Simulation summary

Within GGA-PBEsol, the band of the Si-O stretch of OH bonded to Si (mixed with the motion of the slab's own bonds; bend of OH bonded to Si; the lower in wavenumber of 2 such; one mode per cell) at the reacting site after the step O-HfI3* + H2S → O-HfI2(SH)* + HI (earlier: HfI4 binds at O-H and loses I as HI) on alpha-cristobalite SiO2 (101) surface carrying 4.9 × 10¹⁴ single silanols/cm² (1.6 nm² cell) (remark: not checked against measurements; the product may have lower forms) is found to have an IIR per cell (E ⊥ surface) of 42 km/mol.